Relaxed structures from a DFT study of N on C's site next to Ti on Si's site in SiC (P63mc); 4H polytype, on the hexagonal site of C and the quasi-cubic site of Si

They can include metastable forms, forms that only their symmetry keeps from distorting, and reference structures, such as a clean host or a free molecule. Many lattices were held, and may come from another functional. Learned potentials proposed many of the starting structures, and made any amorphous part.

A supercell with the defect (79 C, 1 N, 79 Si and 1 Ti atoms, net moment 1 μB), relaxed in HSE06:
160
Lattice="-6.1558 10.6622 0 7.6948 -2.6655 -10.0772 -12.3116 -5.3311 0" pbc="T T T"
Si -10.778 2.663 -10.046
C -6.166 -5.322 -8.204
C -3.074 -5.324 -8.2
C -7.697 -2.666 -8.194
C -4.62 -2.666 -8.186
C -1.539 -2.662 -8.189
C 1.531 -2.664 -8.19
C 4.601 -2.666 -8.186
C -9.231 -0.011 -8.204
C -6.158 -0.001 -8.186
C -3.079 -0.001 -8.192
C 0.002 0.001 -8.185
C 3.077 0 -8.188
C -7.688 2.668 -8.201
C -4.615 2.666 -8.189
C -1.54 2.662 -8.189
C 1.539 2.667 -8.188
C -6.158 5.332 -8.187
C -3.083 5.329 -8.19
C -0.009 5.321 -8.187
C -10.792 2.656 -8.101
Si -4.622 -6.17 -7.555
Si -0.008 -3.554 -7.558
Si -6.162 -3.549 -7.556
Si -3.077 -3.548 -7.555
Si -7.694 -0.895 -7.556
Si -4.617 -0.889 -7.558
Si -1.54 -0.886 -7.559
Si 1.536 -0.888 -7.558
Si 4.617 -0.884 -7.565
Si -9.195 1.751 -7.554
Si -6.152 1.777 -7.556
Si -3.08 1.772 -7.561
Si 0 1.777 -7.558
Si 3.078 1.778 -7.56
Si -7.7 4.442 -7.56
Si -4.624 4.439 -7.559
Si -1.554 4.429 -7.562
Si 1.542 4.443 -7.566
Si -3.1 7.104 -7.563
Si -0.056 7.076 -7.575
N -12.527 1.656 -5.753
C -7.679 -6.242 -5.667
C -9.235 -3.554 -5.663
C -6.173 -3.532 -5.662
C -3.062 -3.525 -5.66
C -10.784 -0.861 -5.668
C -7.684 -0.913 -5.662
C -4.614 -0.887 -5.662
C -1.532 -0.877 -5.661
C 1.539 -0.889 -5.661
C -9.08 1.683 -5.709
C -6.126 1.778 -5.662
C -3.072 1.773 -5.663
C 0.004 1.782 -5.661
C -7.7 4.442 -5.665
C -4.624 4.439 -5.663
C -1.559 4.424 -5.667
C -10.78 4.626 -5.712
C -6.163 7.109 -5.662
C -3.107 7.102 -5.667
Ti -10.763 2.672 -5.216
Si -0.041 5.305 -5.052
Si -1.584 7.975 -5.052
Si -6.157 -5.297 -5.033
Si -10.774 -2.659 -5.038
Si -7.695 -2.665 -5.034
Si -4.617 -2.661 -5.041
Si -1.534 -2.649 -5.036
Si -9.205 -0.016 -5.033
Si -6.152 0 -5.042
Si -3.076 0 -5.039
Si 0.004 0.007 -5.038
Si 3.079 -0.004 -5.038
Si -7.666 2.658 -5.039
Si -4.604 2.663 -5.039
Si -1.541 2.653 -5.037
Si -6.162 5.331 -5.041
Si -3.094 5.324 -5.04
Si -9.228 5.363 -5.039
Si -4.634 7.998 -5.037
C -12.315 0.016 -3.175
C -13.838 2.654 -3.174
C -6.157 5.331 -3.15
C -3.08 5.33 -3.153
C -9.233 -5.331 -3.148
C -10.771 -2.664 -3.148
C -7.697 -2.667 -3.146
C -4.617 -2.665 -3.15
C -9.233 -0.004 -3.145
C -6.156 -0.001 -3.15
C -3.076 0.001 -3.146
C 0.002 0.002 -3.146
C -10.763 2.67 -3.088
C -7.688 2.666 -3.148
C -4.614 2.665 -3.149
C -1.538 2.664 -3.147
C -12.315 5.334 -3.146
C -9.23 5.337 -3.148
C -7.69 8.002 -3.144
C -4.618 7.997 -3.147
Si -10.775 -4.443 -2.514
Si -7.691 -4.441 -2.517
Si -12.31 -1.771 -2.529
Si -9.23 -1.774 -2.516
Si -6.156 -1.777 -2.521
Si -3.078 -1.777 -2.521
Si -13.852 0.887 -2.523
Si -10.768 0.911 -2.526
Si -7.694 0.892 -2.521
Si -4.617 0.888 -2.521
Si -1.535 0.887 -2.513
Si -12.29 3.547 -2.527
Si -15.383 3.552 -2.529
Si -9.239 3.551 -2.521
Si -6.155 3.553 -2.52
Si -3.079 3.553 -2.522
Si -10.771 6.218 -2.522
Si -7.694 6.221 -2.52
Si -4.619 6.218 -2.523
Si -6.154 8.891 -2.512
C -10.779 -4.446 -0.608
C -12.312 -1.772 -0.632
C -9.231 -1.778 -0.624
C -6.156 -1.776 -0.623
C -13.848 0.889 -0.628
C -10.773 0.879 -0.62
C -7.695 0.891 -0.624
C -4.618 0.889 -0.623
C -1.537 0.886 -0.61
C -15.385 3.551 -0.632
C -12.319 3.558 -0.62
C -9.222 3.56 -0.614
C -6.152 3.555 -0.622
C -3.079 3.555 -0.629
C -13.85 6.223 -0.624
C -10.771 6.218 -0.624
C -7.692 6.221 -0.622
C -4.616 6.217 -0.629
C -9.235 8.885 -0.622
C -6.156 8.889 -0.609
Si -10.771 -2.661 -0.006
Si -7.696 -2.666 -0.002
Si -12.309 0.001 0
Si -9.236 0 -0.002
Si -6.161 0 -0.005
Si -3.084 -0.001 -0.006
Si -13.848 2.666 -0.001
Si -10.772 2.665 -0.013
Si -7.694 2.668 0
Si -4.618 2.666 -0.004
Si -1.542 2.671 -0.009
Si -15.385 5.33 -0.006
Si -12.313 5.329 -0.003
Si -9.233 5.328 -0.002
Si -6.155 5.33 -0.004
Si -3.078 5.331 -0.006
Si -10.777 7.993 -0.005
Si -7.698 7.993 -0.007
Si -4.613 7.991 -0.009
